DFT results

1. single Sr atom on suspended single-layer 1T-SnS₂ with one V_S in the top face, as adsorbed, incident from above, supercell with 47 atoms in the sheet: HSE06+rVV10 on r2SCAN+rVV10 geometries highest occupied level relative to vacuum on the atom side -5.34 eV, lowest unoccupied level relative to vacuum on the atom side -4.01 eV
2. reaction Ru(tmm)(CO)3(g) + 2 SiH3Cl(g) → RuSi(s) + SiCl2(g) + 2 C2H4(g) + 3 CO(g) + 2 H2(g), tmm: trimethylenemethane: rev-vdW-DF2 (remark: this method missed its lab check, putting depositions too far uphill) ΔE_elec of reaction 2.61 eV, Gibbs reaction energy at 200 °C, all gases at 1 bar each -0.99 eV, Gibbs reaction energy at 300 °C, all gases at 1 bar each -1.69 eV, Gibbs reaction energy at 400 °C, all gases at 1 bar each -2.39 eV
3. otherwise clean Ge(001)-2×1, reaction H* + H* → H2(g) (recombinative desorption) at neighbouring atoms of two dimers in one row (Ge-H and Si-H), 2.56 nm² cell: r2SCAN+rVV10 d(H–H) at the TS (bond formed) 0.96 Å, TS bond length of the Ge–H bond that is cleaved 1.91 Å, TS bond length of the Si–H bond that is cleaved 1.89 Å, lower bound on the TS imaginary frequency 536 cm^-1
4. hexafluoroacetylacetone (enol) adsorbed on fluorinated monoclinic HfO2(001), with 7.6 bridging F per nm², 0.95 intact molecules per nm²: rev-vdW-DF2//r2SCAN+rVV10 (remark: not checked against measurements; one of several forms of this termination; the surface is metastable, as it has a lower form; at best metastable, as a reacted form is lower in r2SCAN+rVV10) electronic adsorption energy ΔE_ads, exothermic negative -0.80 eV
5. isolated neutral Ar–Hf atom pair, lowest state found, head-on (180° c.m. scattering), c.m. energies: scalar-relativistic r2SCAN (remark: not checked against measurements) r_min at 300 eV 0.830 Å, r_min at 1000 eV 0.591 Å, r_min at 3000 eV 0.4205 Å
6. w-Al₀.₆₇Sc₀.₃₃N with 12.5% Ge and 4.17% compensating vacancies on the cation sublattice, no applied stress, one SQS realization with cell contents Al₂₄Sc₁₆Ge₆N₄₈, uniformly poled (one domain): DFT-LDA (remark: not checked against measurements) stiffness tensor element c11 271 GPa, stiffness tensor element c12 138 GPa, stiffness tensor element c13 115 GPa, stiffness tensor element c33 191 GPa, stiffness tensor element c44 88 GPa
7. reduced-density amorphous InGaZnO₄ (ρ = 5.24 g cm⁻³), O atom (bonded to 2 Ga and 2 Zn; 3.72 Å from the defect) at interstitial H (charge +1; as a hydroxyl; nearest metals Ga at 2.4 Å, Zn at 2.4 Å, In at 3.1 Å, Ga at 3.3 Å and Ga at 3.3 Å): LAK on r2SCAN geometries (remark: such values missed their lab check; a learned potential made the glass) oxygen-17 quadrupolar coupling C_Q 3.40 MHz
8. gas-phase reaction ZnCl2(NH2Me) → ZnCl2 + MeNH2: r2SCAN-D4//PBE0-D3(BJ) (remark: not checked against measurements) bond dissociation enthalpy at 298 K 98.3 kJ/mol
9. the aqueous cleavage of the Si-N bond of Si(NHSiH3)F2-NHSiH3 (a cluster model of silicon nitride) by HF, 3 further explicit waters, etchant at 1 mol/L, associative path: ωB97M-V/C-PCM//B3LYP-D4 (remark: this method missed its lab check; in ωB97M-V/SMD it lies below a neighboring minimum, so is no barrier from that side) Gibbs free energy change from the isolated reactants to the second transition state (hydrogen transfer) at 25 °C 20.2 kJ/mol
10. the aqueous cleavage of the Si-Si bond of Si(OH)-Si at a corner of a ten-atom cage cut from silicon and capped with H, as on a (111) face (a cluster model of silicon) by water, 3 further explicit waters, in pure water, associative path: r2SCAN-D4/SMD//B3LYP-D4 (remark: this method missed its lab check) overall free-energy barrier ΔG‡ (25 °C, largest climb from the reactants or any earlier minimum) 96.9 kJ/mol, lg(k/s⁻¹) per bond from Eyring theory in pure H2O at 25 °C -4.2
11. gas-phase reaction ZrCl3(OtBu) → ZrCl2(OtBu) + Cl: a collision-limit estimate on PBE0-D3(BJ) (remark: not checked against measurements) log10 k_∞ (s⁻¹), upper bound, 200 °C -36.2, log10 k_∞ (s⁻¹), upper bound, 300 °C -26.9, log10 k_∞ (s⁻¹), upper bound, 400 °C -20.3
12. clean Si(100)-p(2×2) with buckled dimers, surface Si atom (bonded to H and 3 Si; 0.3 Å below the adsorbate-free surface's top heavy atom) beside reacted AsH3 (split into AsH2 (on Si) and H (on Si)), θ = 0.85 nm⁻²: PBEsol ΔSCF on r2SCAN+rVV10 geometries (remark: its lab check passed, but had no case like this; other products may be lower) Si 2p3/2 core-level binding energy (CLBE, from the surface's pre-adsorption vacuum level, aligned to one measured peak) 104.64 eV, binding energy offset of the silicon 2p3/2 photoemission peak from the substrate's own peak 0.30 eV
13. Al(C₂H₅)₂ on Al-terminated Al₃Ta(110): rev-vdW-DF2 q_Bader(ads) 0.00 e, change in work function due to adsorption of one adsorbate per 1.4 nm² 0.08 eV, top harmonic vibrational frequency of the adsorbed species 2981 cm^-1
14. monoclinic zirconia (P2₁/c), defect pair of a vacancy on the oxygen sublattice and a chlorine substitutional on oxygen, charge -2, spin 1/2, on the O site with 4 Zr at a mean 2.21 Å and the O site with 3 Zr at a mean 2.09 Å, about C1 symmetry, nucleus: Zr with 7 O at 2.06 to 2.25 Å, 3.44 Å from the atom with the most spin: HSE (remark: hardly checked against measurements for such a metal; much of the isotropic part may be the PAW potential's error; the isotropic part is numerically unsure by about 3 MHz; the orbital term is left out, and may be large; the isotropic part lacks core polarization) zirconium-91 principal hyperfine coupling (smallest in magnitude) -5.37 MHz, ⁹¹Zr principal hyperfine coupling constant of intermediate magnitude -6.17 MHz, largest-magnitude principal value of the ⁹¹Zr hyperfine tensor -6.57 MHz
15. the reaction 2 Rh(s) + SiH4(g) → Rh2Si(s) + 2 H2(g): optB88-vdW//rev-vdW-DF2 (remark: not checked against measurements) ΔE_elec of reaction -2.10 eV, Gibbs reaction energy at 200 °C, all gases at 1 bar each -2.63 eV, Gibbs reaction energy at 300 °C, all gases at 1 bar each -2.73 eV, Gibbs reaction energy at 400 °C, all gases at 1 bar each -2.83 eV
16. reaction H2* → 2 H* on Al-terminated θ-CuAl2(001) precovered with 9.6 Cl per nm², 1.46 nm² of surface per periodic cell: RPBE//rev-vdW-DF2 (remark: the surface itself rearranges; the layer has a lower arrangement that the search missed; the saddle has no imaginary mode on a rigid slab; may include a further rebuilding of the surface; DFT didn't follow the whole path) forward barrier E_a,fwd, referenced to the adsorbed reactant 1.25 eV, reverse activation energy relative to the separately adsorbed products 1.39 eV
17. monoclinic (P21/c) ZrO2 with Nb on 12.5% of the cation sites and compensating vacancies on 3.12% of the cation sites, stress-free, one quasi-random Zr27Nb4O64 cell: r2SCAN+rVV10 (remark: not checked against measurements) shortest edge length of the pseudo-cubic unit cell 5.103 Å, intermediate edge length of the pseudocubic cell 5.219 Å, longest pseudocubic lattice constant 5.261 Å
18. amorphous Si₂₈B₂₄N₅₄C₈H₁₀ cell representing SiBCN with 8 at.% H, reaction B-C + H2 → B-H + H-C of one molecule with one B-C bond, one bond picked for low TS energy, r = 1.64 Å, attacked B coordination: 1 N + 2 C, leaving C coordination: 2 B + 2 Si (91°, 117°, 121° to the bond): r2SCAN+rVV10 (remark: barely checked against measurements; the glass is a bond-switching model; other bonds change too; this glass's gap and easiest reactions may be those of defects; probably about 0.2 eV too low, to judge by coupled cluster on molecules) reaction barrier measured from the free molecule and the empty glass 0.60 eV, activation energy relative to the molecule's lowest-energy state next to the bond 0.76 eV
19. dissociation of adsorbed Si₃H₈ into adsorbed SiH₃SiH₂SiH₂ and adsorbed H on the Si-terminated (021) surface of C49-TiSi₂ (indexed with a < c < b): RPBE//rev-vdW-DF2 (remark: an adsorbate has partly split; the barrier may be too low, as DFT didn't follow the whole path; the reactant is unbound in this method, so this means little) forward barrier E_a,fwd, referenced to the adsorbed reactant 0.22 eV
20. tungsten carbide (P6̄m2), randomly placed N atoms on C sites, concentration 6% on the carbon sublattice, 2.9 per 100 sites overall, frozen ions, orientationally averaged: LDA + Kubo-Greenwood on PBEsol geometries (remark: not checked against measurements; the extrapolation to zero broadening is over 20% unsure; the cells have too few levels near the Fermi level for a sure extrapolation; may be somewhat high, as the method gives the perfect crystal a resistivity too) ρ_0 5.8 μΩ-cm, ratio of residual resistivity ρ_0 to defect content 2.0 μΩ cm per % of sites
21. hydrolysis of the Si–N bond in the SiCN cluster model Si(NH₂)₃-NHCH₃ by H2O in aqueous solution, 3 additional explicit water molecules, pure water, associative mechanism: ωB97M-V/SMD//B3LYP-D4 (remark: this method missed its lab check) electronic energy of the reactant complex relative to the isolated reactants -41.7 kJ/mol, electronic energy ΔE of the first TS (formation of the silicon-oxygen bond) with the isolated reactants as zero 11.7 kJ/mol, E_elec rel. to isolated reactants (INT, adduct) -78.1 kJ/mol, E_el(TS2, Si–N cleavage) − E_el(separated reactants) -59.6 kJ/mol, ΔE_el(separated reactants → product complex) -117.9 kJ/mol
22. surface reaction CCHCHCH(O)CC_ads → CCHCHCHO_ads + C2_ads over Mo(321): optB88-vdW//rev-vdW-DF2 (remark: not checked against measurements) reaction energy with each species adsorbed separately -0.51 eV
23. amorphous indium gallium zinc oxide with an atomic ratio of In:Ga:Zn = 2:1:2, Zn atom (bonded to 4 O; 2.67 Å from the defect) at interstitial H (charge -1; as a hydroxyl; nearest metals In at 2.6 Å, Zn at 2.7 Å, In at 2.7 Å, In at 2.7 Å and In at 2.8 Å): HSE06 on r2SCAN geometries (remark: such values missed their lab check; a learned potential made the glass; it may ionize in a larger cell; metals trap two of the electrons, and in HSE06 such forms are almost never as stable as charge +1; includes a lasting rearrangement of the glass) ⁶⁷Zn quadrupolar coupling constant C_Q -28.8 MHz
24. wurtzite GaN doped with 41.7% Sc on the cation sites, (0001) film, 0% epitaxial strain, one Ga₂₈Sc₂₀N₄₈ SQS supercell: r2SCAN+rVV10 Bader charge of Ga (average) 1.64 e, Bader charge of Sc (average) 1.89 e, Bader charge of N (average) -1.74 e